formula	space group	case	method	remark	result
wurtzite GaN	P63mc	As on N's site next to Cd on Ga's site, charge +1	r2SCAN meta-GGA	such values missed their lab check	mean initial-state N 1s binding energy shift of 3 atoms at 2.6 Å from the defect centre, relative to the pristine crystal 0.27 eV; ΔEB(N 1s) w.r.t. perfect bulk (initial-state approx., 1 atom, 3.9 Å from defect center) 0.69 eV; mean initial-state N 1s binding energy shift of 3 atoms at 4.3 Å from the defect centre, relative to the pristine crystal 0.63 eV
reaction Al(N(CH3)2)* → Al* + N(CH3)2* on Al/Rh-terminated RhAl(110) precovered with 15.8 Al per nm²	-	supercell area of 1.01 nm²	r2SCAN+rVV10//rev-vdW-DF2	this method puts whole depositions too far uphill; the surface itself rearranges	reaction energy relative to isolated adsorbed species, without coadsorbate interactions 0.53 eV
an O vacancy with added H near the interface of SiO2 on 4H-SiC(11-20)	-	0.6 Å into the amorphous SiO2 from interface 1	r2SCAN meta-GGA	one site in one model; the passivant doesn't stay bonded at the defect; involves a charge that breaks a bond of the interface's own; not checked against measurements	binding energy Eb referenced to an isolated H atom, positive for a bound state, with the defect charge unchanged at 0 2.17 eV; binding energy relative to an isolated H atom with the Fermi level at midgap of 4H-SiC (positive = bound) 2.17 eV; BE w.r.t. free H atom (positive = bound, EF at 4H-SiC CB edge) 3.47 eV
TiAl3	I4/mmm	Be migration by the vacancy mechanism, on Al's site, paired with a vacancy of Al	PBEsol on r2SCAN geometries	not checked against measurements; activation energies built on it missed their lab check	migration barrier within the (001) plane 1.17 eV; upper-bound activation energy for migration in three dimensions 1.41 eV; energy of the highest solute–vacancy exchange transition state above the lowest-energy solute–vacancy pair 1.23 eV
diamond-cubic germanium	-	S-vacancy pair (S(Ge)–V(Ge)), total magnetization (μB): 1 for q = -1, 0 for q = -2	HSE06 + one-dimensional multiphonon theory	less sure for a partly filled level; depends on the cell's size; from an extrapolated curve; other routes probably dominate; such values missed their lab check badly, and real capture can be far faster	σn(T = 300 K) for direct multiphonon capture of an electron at a defect of charge -1 2e-18 cm²; σn(T = 150 K) for direct multiphonon capture of an electron at a defect of charge -1 2.2e-20 cm²; σn(T = 450 K) for direct multiphonon capture of an electron at a defect of charge -1 1.4e-17 cm²; nonradiative electron capture coefficient at 300 K, direct multiphonon emission, for a center initially in charge state -1 5.1e-11 cm³/s; activation energy of the electron capture cross-section near 300 K, charge state -1 0.14 eV; direct multiphonon-emission cross section for valence-band hole capture at 300 K, q = -2 4e-23 cm²
the gas-phase dissociative ionization e⁻ + GeCl2(NMe3) → GeCl2⁺ + NMe3 + 2 e⁻	-	-	CCSD(T)//ωB97X-D3(BJ)	not checked against measurements	thermodynamic threshold energy at 0 K 11.38 eV
tetragonal TaAl₃ (tantalum trialuminide)	I4/mmm	D0_22, uniaxial-strain loading perpendicular to (100), no lateral relaxation	RPBE	-	true tensile stress at 1.2% strain 2.81 GPa; true tensile stress at 3% strain 6.73 GPa; true tensile stress at 6% strain 12.5 GPa; true tensile stress at 9% strain 17.2 GPa; true tensile stress at 12% strain 20.9 GPa; true tensile stress at 15% strain 23.7 GPa
R3m InGaZnO₄ with 11.1% of the In atoms replaced by B (1.4×10²¹ cm⁻³)	-	crystal with Ga and Zn in separate layers, periodic array of neutral dopants, at the undoped r2SCAN lattice, lowest competing form, site symmetry 1	r2SCAN meta-GGA	not checked against measurements	energy relative to the preferred form with site symmetry m 0.17 eV; mean nearest-neighbour distance of boron 2.285 angstrom; minimum nearest-neighbor bond length d_min of B 1.390 angstrom; largest distance from B to a nearest neighbor 3.199 angstrom; displacement Δr of B relative to the host lattice site 1.12 angstrom